Compound & Symmetry & Case & Theory & Remark & Result \\
\hline
(0001) face of beta-Si$_{3}$N$_{4}$ bearing 6.0 NH$_{2}$ and 6.0 NH species per square nanometre & - & surface N atom (bonded to 2 H and Si, and to Ru of the adsorbate; donating an H bond to N; 0.1 Å above the adsorbate-free surface's top heavy atom) beside the adsorbed product of the step Ru(dmbd)(CO)3 → Ru(dmbd)(CO)2* + CO (dmbd = 2,3-dimethylbutadiene), adsorption density 0.67 nm⁻² & r²SCAN ΔSCF on r²SCAN+rVV10 geometries & its lab check passed, but had no case like this; the product may have lower forms & N 1s binding energy (referenced to the vacuum level of the adsorbate-free surface, calibrated to one measured line) 402.55 eV; N 1s chemical shift referenced to the substrate's own N 1s line 2.13 eV; N 1s core-level shift excluding final-state screening, relative to the same line of the substrate 1.70 eV; relaxation contribution to the N 1s chemical shift with respect to the substrate peak 0.43 eV \\
low-density amorphous InGaZnO$_{4}$ (5.24 g/cm³) & - & O atom (bonded to 2 In and 1 Zn at 1.91 to 2.09 Å), sample 5, generated by quenching, no defect introduced & HSE06 on r²SCAN geometries & such values missed their lab check; a learned potential made the glass & ¹⁷O quadrupolar coupling constant C_Q 3.37 MHz \\
amorphous Al$_{2}$O$_{3}$ with 7.2×10¹⁴ OH/cm² & - & reaction [C4H7O2]* + MoCl5 → Cl* + [C4H7O2]MoCl4* at a full inhibitor layer of butanoic acid (bound by nPrCOOH + OH* → C4H7O2* + H2O; 4.5 per nm²), less one molecule per cell,, 1.11 nm² supercell, gas pressure 10 Pa & transition-state theory on rev-vdW-DF2//r²SCAN+rVV10 & not checked against measurements; an unconfirmed saddle; one patch of a glass that a learned potential made; the reference layer relaxed to a lower form; the slab has a lower form; with estimated vibrations & base-10 logarithm of the unimolecular rate constant from the adsorbed state in s⁻¹ at 400 °C -1.1 \\
amorphous In-Ga-Zn oxide (In:Ga:Zn = 3:2:1) & - & O vacancy (charge +1; the missing O was bonded to 2 In and 2 Ga; nearest metals Ga at 1.8 Å, Ga at 1.9 Å, In at 2.2 Å, In at 2.4 Å and Ga at 3.5 Å) & r²SCAN & not checked against measurements; a learned potential made the glass; this form is never the stable one in HSE06 & rms width of the whole ESR spectrum from In, Ga and H hyperfine coupling 37.8 mT; overall ESR hyperfine broadening from In, Ga and H nuclei (standard deviation σ, single dominant nucleus excluded) 23.2 mT; spin-density participation ratio normalised to a cell of about 170 atoms 0.056 \\
reaction Mo((CH3)3CN)2(N(CH3)2)2(g) + 6 (CH3)3CNH2(g) → Mo(s) + 12 CH3CH2CH3(g) + 5 N2(g) & - & - & ωB97M-V with measured sublimation enthalpies & this method missed its lab check & ΔH$_{r}$ at 298 K -4.87 eV \\
In-Ga-Zn oxide (amorphous, 1:2:1 metal atomic ratio) & - & In atom (bonded to 6 O; 3.95 Å from the defect) at an O vacancy (charge +2; the missing O was bonded to 3 Ga; nearest metals Ga at 2.5 Å, Ga at 2.6 Å, Ga at 2.8 Å, Zn at 3.5 Å and Ga at 3.6 Å) & r²SCAN & such values missed their lab check, which had only other elements; a learned potential made the glass; includes a lasting rearrangement of the glass & nuclear quadrupole interaction constant C_Q(¹¹⁵In) 198 MHz; asymmetry η$_{Q}$ of the quadrupole coupling tensor 0.35 \\
Te1 Zn1 & - & substitutional carbon impurity at the zinc site & r²SCAN+rVV10 & - & shortest C–Zn bond length, q = -2 1.92 angstrom; C displacement from the ideal lattice site, charge state -2 2.57 angstrom; shortest C–Zn bond length, q = -3 1.92 angstrom; C displacement from the ideal lattice site, charge state -3 2.61 angstrom \\
subsurface interstitial N under the Si-terminated tetragonal MoSi2(112) surface & - & the most weakly bound atom of an adsorbed layer of 4.8 N atoms/nm² (4 per cell), with the others left on the surface, most stable site up to 2.15 Å deep & rev-vdW-DF2 & - & smallest of the three nitrogen vibration frequencies in the rigid-lattice approximation 421 cm⁻¹; middle of the three vibrational frequencies of N (host atoms fixed) 450 cm⁻¹; vibrational wavenumber of N in the frozen host (highest of its three modes) 837 cm⁻¹ \\
Al1 N1 & - & substitutional germanium impurity at the aluminum site, q = +1, defect density 1×10²⁰ cm⁻³, RTA at 300 K, without phonon-carrier scattering & PBEsol (partly with r²SCAN force constants) + T-matrix and Boltzmann transport & the same calculation in r2SCAN missed its lab check on dopants that give free carriers; the defect's scattering is probably a little low & cut-off frequency below which phonon modes account for 50% of the lattice heat conduction 3.7 THz; phonon mean free path at 50% cumulative thermal conductivity 310 nm \\
ordered Hf$_{0.5}$Zr$_{0.5}$O$_{2}$ & Cmmm, No. 65 & substitutional tungsten impurity at the hafnium site & HSE06 & a further charge may be stable & highest thermodynamically stable charge state 2 e; lowest charge state that is stable -1 e \\
otherwise H-covered Si(001)-2×1 & - & band of the bend of GeH bonded to Ge and two Si (the lower in wavenumber of 2 such; one mode per cell) at the reacting site after the step H2O(g) → OH* + H* (at the two atoms of one dimer (bare Ge and bare Ge)), 2.4 nm² cell & PBEsol & not checked against measurements; the product may have lower forms; rough, from few k-points & infrared intensity per cell, sum of the two in-plane polarizations 220 km/mol \\
3-atom Co cluster on the bare TaC(100) surface & - & most stable structure located, not reacted with the substrate & r²SCAN+rVV10 & this method missed its lab check; its magnetic state differs between methods & average adatom–adatom binding energy per atom of the cluster, isolated-adatom reference (positive = attractive) 0.77 eV; dissociation energy for loss of one atom as an isolated adatom 1.05 eV; E$_{bind}$ per atom, free-atom reference (positive = stable) 3.75 eV \\
superlattice of alternating (110) layers of perovskite SrTiO$_{3}$ and BaTiO$_{3}$ & - & 3 and 1 cation planes in turn, stress-free, space group Pm, pseudocubic axes a ≤ b, single domain at 0 K and fixed strain & r²SCAN+rVV10 with PBEsol's Born charges and ε∞ & this method missed its lab check; functionals disagree over twofold along one direction; functionals disagree on how polar it is; the cell is polar, so this may be a frozen ferroelectric's response; omits the quantum motion that keeps real SrTiO3 non-polar & directionally averaged static relative permittivity ε$_{r}$ 243; zero-frequency relative permittivity along the layer normal 183; static k-value in the a direction 152; static permittivity ε$_{b}$ 152; static relative permittivity along the c axis 426 \\
diamond (C) & - & substitutional magnesium, global-minimum configuration found for each charge state & HSE06 & - & relaxation volume in charge state -1 with the Fermi level at the valence band maximum 10.8 Å3; defect relaxation volume in charge state -1 at E$_{F}$ = E$_{CBM}$ 10.0 Å3; gradient of formation energy against tensile biaxial strain, (001) plane, charge -1, p-type limit (E$_{F}$ at VBM) -559 meV/%; dE_f/dε for uniaxial stress ∥ [110] (ε > 0 in tension, q = -1, E$_{F}$ = E$_{VBM}$, min. over orientations) -305 meV/%; formation energy change per unit tensile strain under [110] uniaxial stress, highest value over orientations, q = -1, E$_{F}$ at the valence band maximum -249 meV/% \\
clean copper (111) versus OH-terminated amorphous Al$_{2}$O$_{3}$ (7.2 OH/nm²) & - & initial uptake of bis(cyclopentadienyl)dimethylhafnium with no inhibitor, precursor pressure of 10 Pa & transition-state theory on r²SCAN+rVV10 (no better than guessing on published processes) & this method missed its lab check on sticking probabilities; first steps on ideal surfaces, not a film's selectivity; one patch of a glass that a learned potential made; the limits are for a further step that takes 1 s or no time; the slab has a lower form; this approach missed its lab check on selectivity; uptake on Cu(111) may be too high & minimum log10 ratio of the uptake rate on Cu(111) to that on Al$_{2}$O$_{3}$ at 150 °C -7.4; minimum log10 ratio of the uptake rate on Cu(111) to that on Al$_{2}$O$_{3}$ at 250 °C -8.1; minimum log10 ratio of the uptake rate on Cu(111) to that on Al$_{2}$O$_{3}$ at 350 °C -6.9; upper limit of log10 of the uptake rate on Cu(111) over that on Al$_{2}$O$_{3}$ at 150 °C -2.7; upper limit of log10 of the uptake rate on Cu(111) over that on Al$_{2}$O$_{3}$ at 250 °C -3.0; upper limit of log10 of the uptake rate on Cu(111) over that on Al$_{2}$O$_{3}$ at 350 °C -2.6 \\
rhombohedral Sb$_{2}$Te$_{3}$ & - & substitutional zirconium impurity at the antimony site, Δμ$_{i}$ = 0 for all elements, relative to the elemental phases & r²SCAN+rVV10 with HSE06 band edges & an unsure finite-size correction; not checked against measurements & defect formation energy at mid-gap -2.23 eV; favoured charge state with the Fermi energy at the middle of the band gap 1 e \\
In-Ga-Zn oxide (amorphous, 4:2:3 metal atomic ratio) & - & Zn atom (bonded to 5 O; to 4 O without the defect; 3.52 Å from the defect) at an O vacancy (charge +2; the missing O was bonded to 2 In, 1 Ga and 1 Zn; nearest metals Zn at 1.8 Å, Ga at 2.5 Å, In at 2.6 Å, In at 2.7 Å and Zn at 3.5 Å) & HSE06 on r²SCAN geometries & such values missed their lab check; a learned potential made the glass; the structure isn't a minimum in HSE06 & ⁶⁷Zn quadrupolar coupling constant C_Q 5.1 MHz \\
gaseous BMe2Et & - & name: ethyldimethylborane & binary-encounter-Bethe (BEB) theory on Hartree-Fock orbitals with an ωB97M-V threshold & not checked against measurements & electron-impact total ionization cross section (TICS) at 12 eV 0.213 Å²; electron-impact total ionization cross section (TICS) at 15 eV 1.18 Å²; electron-impact total ionization cross section (TICS) at 20 eV 4.32 Å²; electron-impact total ionization cross section (TICS) at 30 eV 8.88 Å²; electron-impact total ionization cross section (TICS) at 50 eV 12.7 Å²; electron-impact total ionization cross section (TICS) at 70 eV 13.4 Å² \\
H interstitial near the amorphous Al$_{2}$O$_{3}$/amorphous InGa$_{3}$Zn$_{2}$O$_{8}$ interface & - & 1.3 Å deep in the amorphous InGa$_{3}$Zn$_{2}$O$_{8}$ measured from interface #2, number of bonds: 1 to O for charge +1 e, 1 to Ga and 1 to In for charge -1 e & HISS & one site in one model; a metastable level in HSE06; not converged with the cell's size; its depth differs with its charge; the same calculation in HSE06 missed its lab check & ε(0/-1) − E$_{VBM}$, a-InGa$_{3}$Zn$_{2}$O$_{8}$ 2.58 eV \\
the gas-phase abstraction WCl5 + SiH3 → WCl4 + SiH3Cl & - & - & ωB97X-D3(BJ) & - & length of the reacting W–Cl bond in the first reactant 2.30 angstrom; Mayer bond order (MBO) of the reactive W–Cl bond in the first reactant 1.10; q$_{Hirshfeld}$(W) in the first reactant 0.51 e \\
adsorbed Mo monomer on Cu(110) stretched biaxially by 3% & - & - & r²SCAN+rVV10 & this method missed its lab check on metal adatoms; the adatom is metastable, as it's lower once it enters or rearranges the surface & adatom adsorption energy E$_{ads}$ (gas-phase atom as zero, negative if bound) -3.121 eV \\
antipolar orthorhombic (Pbca) ZrO2 with Te on 3.12% of the cation sites & - & stress-free, one quasi-random Zr31TeO64 cell & HSE06 on r²SCAN+rVV10 geometries & not checked against measurements & energy difference from the polar Pca2_1 phase, E − E(Pca2_1) -3.4 meV per formula unit \\
SH + H⁺ + 2e⁻ channel in the electron ionization of gas-phase H$_{2}$S & - & - & PBE0-D3(BJ)//ωB97X-D3(BJ) & not checked against measurements & thermochemical threshold at 0 K 17.39 eV \\
unsupported w-ZnO(10$\bar{1}$0) film (P6_3mc, 6 cation layers) & - & under -2% biaxial strain, clean surfaces & one-shot HSE06 on r²SCAN+rVV10 orbitals and geometries & not checked against measurements; the k-mesh can miss a band edge & IP (average of both sides) 6.97 eV; mean electron affinity of the two faces 4.57 eV; computed band gap E$_{g}$ (counting any surface states) 2.40 eV \\